Calculated properties

Q: What does DFT (PBEsol) give for polar orthorhombic (Pca21) HfO2 with Ce on 6.25% of the cation sites (stress-free, one quasi-random Hf30Ce2O64 cell, uniform polarization reversal with the polar and spacer layers swapping roles) (remark: the same calculation in r2SCAN+rVV10 missed its lab check; another path to the same state is lower; real films switch at far lower fields)?
A: The E_c (intrinsic, max. path slope, forward) is 15.9 MV/cm and the intrinsic E_c from the steepest slope of the path (backward) is 15.8 MV/cm.

Q: What does r2SCAN meta-GGA give for polar orthorhombic (Pca21) Hf0.5Zr0.5O2 with Gd on 6.25% of the cation sites and compensating vacancies on 1.56% of the O sites ((111) thin film, in-plane biaxial strain +3%, one Hf15Zr15Gd2O63 quasirandom supercell, homogeneous ferroelectric switching with the path passing through the tetragonal polymorph) (remark: the same calculation in r2SCAN+rVV10 missed its lab check; real films switch at far lower fields)?
A: The E_c (intrinsic, max. path slope, forward) is 13.9 MV/cm and the intrinsic E_c from the steepest slope of the path (backward) is 1.7 MV/cm.